interstitial O in amorphous InGaZnO4 of low density (5.53 g/cm³), at a site where it rests at charge 0 as a peroxide ion, with O bonded to Ga at 1.91 Å, Zn at 2.02 Å, and O bonded to Zn at 1.90 Å, In at 2.20 Å / DFT-r2SCAN (remark: a learned potential made the glass; not checked against measurements, and a related check on crystals missed; the RPA puts such levels lower in energy; one site in one model) / (0/2-) charge transition level below the CBM 1.07 eV